| Compound | Space group | Functional | Average electron effective mass [m0] |
|---|---|---|---|
| Ga2Al4AsSb5 | P3m1 | hybrid DFT (HSE06) | 0.11 |
| KLuTe2 | R-3m, no. 166 | DFT (PBEsol) | 0.42 |